DFT results

Task: estimate the DD-PBE0 on HSE06 geometries result for the Ge_Ga–Cd_Ga center in wurtzite gallium nitride (charge +1, spin 1/2, about C1 symmetry, nucleus: Ga with 4 N at 1.93 to 1.95 Å, 1.95 Å from the atom with the most spin, the lower in isotropic coupling's size of 2 such).
Answer: ⁶⁹Ga quadrupolar coupling constant C_Q 14.1 MHz and spin density integrated over the atom's Voronoi cell -0.006 electrons